We ran a dielectric-dependent hybrid + spin-orbit coupling on the BaHf0.25Ti0.75O3/lanthanum scandate interface on LaScO3(001) (remark: this method failed a lab check: barrier for electrons) and found that its electron barrier from the first layer into the second is 2.584 eV.

We ran a dielectric-dependent hybrid + spin-orbit coupling on BaSnO3/SrZrO3 on BiInO3(001) (remark: this method failed a lab check: barrier for electrons) and found that its electron barrier from the first layer into the second is 2.754 eV.

When the InAs0.1875P0.75Sb0.0625/Zn0.75Cd0.25S0.4375Te0.5625 interface on InP(110) is calculated with HSE06 + spin-orbit coupling (remark: this method failed a lab check: barrier for electrons), the electron barrier from the first layer into the second is 0.511 eV.

When the Al0.1875Ga0.8125As/AlAs0.9375P0.0625 interface on GaAs(001) is calculated with HSE06 + spin-orbit coupling, the electron barrier from the first layer into the second is -0.057 eV, the hole barrier from the first layer into the second is 0.509 eV, the calculated first layer's gap is 1.534 eV and the calculated second layer's gap is 1.987 eV.

When the lanthanum scandate/Sr0.5Pb0.5ZrO3 interface on Sr0.5Pb0.5ZrO3(001) is calculated with a dielectric-dependent hybrid + spin-orbit coupling (remark: this method failed a lab check: barrier for electrons), the electron barrier from the first layer into the second is -1.052 eV.

When the sodium tantalate/Sr0.5Ca0.5Sn0.25Ti0.75O3 interface on NaTaO3(001) is calculated with a dielectric-dependent hybrid + spin-orbit coupling (remark: this method failed a lab check: barrier for electrons), the electron barrier from the first layer into the second is -0.175 eV.

We ran a dielectric-dependent hybrid + spin-orbit coupling on the β-Al0.25Ga1.75O3/β-Al1.25In0.5Ga0.25O3 interface on β-Ga2O3(001) and found that its electron barrier from the first layer into the second is 0.282 eV, its calculated first layer's gap is 5.231 eV and its calculated second layer's gap is 5.597 eV.

We ran HSE06 + spin-orbit coupling on Al0.1875Ga0.8125P0.5Sb0.5/ZnS0.375Se0.625 on Ge(110) (remark: this method failed a lab check: barrier for electrons) and found that its electron barrier from the first layer into the second is -0.078 eV.

We ran HSE06 + spin-orbit coupling on the In0.125Al0.875P/In0.125Ga0.875P interface on In0.125Ga0.875P(001) and found that its electron barrier from the first layer into the second is 0.478 eV, its hole barrier from the first layer into the second is -0.468 eV, its calculated first layer's gap is 2.187 eV and its calculated second layer's gap is 2.197 eV.

When the Al0.6875Ga0.3125Sb/Al0.25Ga0.75As0.0625Sb0.9375 interface on InAs(001) is calculated with HSE06 + spin-orbit coupling, the electron barrier from the first layer into the second is -0.291 eV, the hole barrier from the first layer into the second is -0.145 eV, the calculated first layer's gap is 1.298 eV and the calculated second layer's gap is 0.861 eV.

When the Hg0.1875Mg0.8125S0.4375Se0.1875Te0.375/zinc telluride interface on ZnTe(001) is calculated with HSE06 + spin-orbit coupling, the electron barrier from the first layer into the second is 0.759 eV, the hole barrier from the first layer into the second is -0.844 eV, the calculated first layer's gap is 2.074 eV and the calculated second layer's gap is 1.989 eV.

When the lead zirconate/SrZr0.5Sn0.5O3 interface on BaSnO3(001) is calculated with a dielectric-dependent hybrid + spin-orbit coupling (remark: this method failed a lab check: barrier for electrons), the electron barrier from the first layer into the second is 1.543 eV.

We ran HSE06 + spin-orbit coupling on the Al0.75Ga0.25N/Al0.1875Ga0.8125N interface on GaN(0001) and found that its electron barrier from the first layer into the second is -0.693 eV, its calculated first layer's gap is 4.544 eV and its calculated second layer's gap is 3.572 eV.

When the In0.375Ga0.625As0.6875Sb0.3125/In0.4375Ga0.5625As interface on InP(001) is calculated with HSE06 + spin-orbit coupling, the electron barrier from the first layer into the second is -0.142 eV, the hole barrier from the first layer into the second is 0.334 eV, the calculated first layer's gap is 0.435 eV and the calculated second layer's gap is 0.627 eV.

When the GaAs0.875P0.125/Al0.5Ga0.5As0.75P0.25 interface on GaAs(001) is calculated with HSE06 + spin-orbit coupling, the electron barrier from the first layer into the second is 0.160 eV, the hole barrier from the first layer into the second is 0.339 eV, the calculated first layer's gap is 1.401 eV and the calculated second layer's gap is 1.899 eV.

When the GaAs0.75P0.25/Ge0.96875Sn0.03125 interface on Ge(110) is calculated with HSE06 + spin-orbit coupling (remark: this method failed a lab check: barrier for electrons), the electron barrier from the first layer into the second is -0.161 eV.

When the Si0.875Ge0.125/germanium interface on Si(001) is calculated with HSE06 + spin-orbit coupling, the electron barrier from the first layer into the second is 0.361 eV, the hole barrier from the first layer into the second is -0.928 eV, the calculated first layer's gap is 1.022 eV and the calculated second layer's gap is 0.455 eV.

We ran a dielectric-dependent hybrid + spin-orbit coupling on β-Al0.75Ga1.25O3/β-Al0.5In0.25Ga1.25O3 on β-Ga2O3(010) and found that its electron barrier from the first layer into the second is -0.542 eV, its calculated first layer's gap is 5.781 eV and its calculated second layer's gap is 5.172 eV.

We ran HSE06 + spin-orbit coupling on AlP/In0.375Al0.625P on GaAs(110) and found that its electron barrier from the first layer into the second is 0.236 eV, its hole barrier from the first layer into the second is -0.093 eV, its calculated first layer's gap is 2.049 eV and its calculated second layer's gap is 2.192 eV.

We ran HSE06 + spin-orbit coupling on the Si0.15625Ge0.84375/germanium interface on Ge(001) and found that its electron barrier from the first layer into the second is -0.029 eV, its hole barrier from the first layer into the second is -0.099 eV, its calculated first layer's gap is 0.844 eV and its calculated second layer's gap is 0.716 eV.

We ran HSE06 + spin-orbit coupling on the Al0.625Ga0.375As/Al0.9375Ga0.0625As interface on GaAs(001) and found that its electron barrier from the first layer into the second is -0.172 eV, its hole barrier from the first layer into the second is 0.185 eV, its calculated first layer's gap is 1.955 eV and its calculated second layer's gap is 1.968 eV.

When the In0.1875Al0.8125P/AlAs0.75P0.25 interface on GaAs(001) is calculated with HSE06 + spin-orbit coupling, the electron barrier from the first layer into the second is 0.127 eV, the hole barrier from the first layer into the second is -0.225 eV, the calculated first layer's gap is 2.039 eV and the calculated second layer's gap is 1.941 eV.

When In0.375Al0.625As0.9375P0.0625/In0.625Al0.375As0.6875P0.3125 on InP(001) is calculated with HSE06 + spin-orbit coupling, the electron barrier from the first layer into the second is -0.237 eV, the hole barrier from the first layer into the second is -0.004 eV, the calculated first layer's gap is 1.646 eV and the calculated second layer's gap is 1.405 eV.

When the AlAs0.6875Sb0.3125/magnesium selenide interface on InP(110) is calculated with HSE06 + spin-orbit coupling (remark: this method failed a lab check: barrier for electrons), the electron barrier from the first layer into the second is -0.069 eV.